Computed values

When GaSnNi4Ti2 in #123 is calculated with r²SCAN, the DOS near E_F (about ±0.2 eV) is 0.823 states/eV per atom. We ran r²SCAN on Fe2YGeP in #107 (under uniaxial strain of +1.2% in the [110] direction) and found that its DOS near E_F (about ±0.2 eV) is 0.504 states/eV per atom, its strain energy is 1.728 meV per atom and its tension-positive uniaxial stress is 3.252 GPa. We ran revTPSS on NiPd2Fe in #10 (under 8 GPa pressure) and found that its DOS near E_F (about ±0.2 eV) is 0.888 states/eV per atom, its mean carrier speed at the Fermi energy is 3.260 10⁵ m/s, its DOS spin polarization near E_F is -68.08 % and its largest local spin magnetic moment μ_spin is 3.035 μB. When silver iron disulfide (AgFeS2) in #194 is calculated with PBEsol (remark: doubtful), the DOS near E_F (about ±0.2 eV) is 0.936 states/eV per atom. When TiV2CrC4 in R3m (+0.75% biaxial strain in the (0001) plane) is calculated with r²SCAN, the DOS near E_F (about ±0.2 eV) is 0.526 states/eV per atom, the strain energy is 2.166 meV per atom and the average in-plane stress (tensile positive) is 4.720 GPa. We ran PBEsol on PdPtGe in P63mc (-2.4% biaxial strain in the (0001) plane) and found that its DOS near E_F (about ±0.2 eV) is 0.312 states/eV per atom, its strain energy is 11.52 meV per atom and its average in-plane stress (tensile positive) is -4.808 GPa. We ran optB88-vdW+U+SOC on BaCu2Al in R-3m and found that its DOS near E_F (about ±0.2 eV) is 0.556 states/eV per atom. When Pt2NpGe2 in #139 is calculated with HISS (remark: not the ground state; doubtful: it relaxed to a cell whose proportions differ from the given one's by over 8%), the DOS near E_F (about ±0.2 eV) is 0.437 states/eV per atom, the DOS spin polarization near E_F is -12.21 % and the largest local spin magnetic moment μ_spin is 3.953 μB. We ran WC on CrB-type scandium monosilicide in #63 (biaxially strained by +3% in the (100) plane, cell otherwise fixed) and found that its DOS near E_F (about ±0.2 eV) is 0.576 states/eV per atom, its mean carrier speed at the Fermi energy is 4.010 10⁵ m/s, its strain energy is 24.86 meV per atom and its average in-plane stress (tensile positive) is 6.868 GPa. We ran BEEF-vdW on NbMoTe4 in Amm2 and found that its DOS near E_F (about ±0.2 eV) is 0.672 states/eV per atom. When CoPd3 in #194 (biaxial ε_∥ = -0.75%, (0001) plane) is calculated with mBEEF, the DOS near E_F (about ±0.2 eV) is 1.010 states/eV per atom, the DOS spin polarization near E_F is -72.42 % and the largest local spin magnetic moment μ_spin is 2.268 μB. In experiments on unstrained CoPd3 (phase not stated), the ordered moment is 1.92 μB (for Co, neutron diffraction). We ran WC on Ti2V2C3 in R3m (+2% biaxial strain in the (0001) plane) and found that its DOS near E_F (about ±0.2 eV) is 0.537 states/eV per atom.